Na6Cd2O2(O2)3 (R3m, rhombohedral) | r2SCAN+rVV10 | mean atomic volume: 13 Å3/atom
Pd2Ir2S5 (P1, triclinic) | r2SCAN+rVV10 | mean atomic volume: 17 Å3/atom